{"compound": "TiAlN2", "space_group": "I4_1/amd", "system": "interstitial sulfur (S_{i}) diffusion, at rest S takes a site of N and pushes that atom out, at the highest saddle for diffusion within the (001) plane, S next to 1 N and 1 Al, host N displaced off the lattice sites", "method": "r²SCAN", "ħω_min of the three S normal modes (frozen host) [meV]": 48, "second-lowest of the three local vibrational mode energies of S (host atoms fixed) [meV]": 54, "highest vibrational mode energy ħω of S (host atoms fixed) [meV]": 66}
{"compound": "Pt", "space_group": "Fm-3m", "system": "sulfur interstitial, another low site, S next to 6 Pt, 1.97 Å from the nearest ideal Pt site", "method": "r²SCAN", "remark": "run without spin, though r2SCAN would give the crystal moments", "ħω_min of the three S normal modes (frozen host) [meV]": 51, "second-lowest of the three local vibrational mode energies of S (host atoms fixed) [meV]": 51, "highest vibrational mode energy ħω of S (host atoms fixed) [meV]": 51}
{"compound": "WSi2", "space_group": "I4/mmm", "system": "interstitial sulfur (S_{i}) diffusion, at the highest saddle for diffusion within the (001) plane, S next to 2 Si and 3 W", "method": "r²SCAN", "lower vibrational energy ħω of S perpendicular to the migration path (host atoms fixed) [meV]": 55, "higher vibrational energy ħω of S perpendicular to the migration path (host atoms fixed) [meV]": 79}
{"compound": "CoSi", "space_group": "P2_13", "system": "sulfur interstitial, another low site, S next to 3 Co and 2 Si, host Co displaced off the lattice sites, 0.85 Å from the nearest ideal Co site", "method": "r²SCAN", "ħω_min of the three S normal modes (frozen host) [meV]": 31, "second-lowest of the three local vibrational mode energies of S (host atoms fixed) [meV]": 53, "highest vibrational mode energy ħω of S (host atoms fixed) [meV]": 63}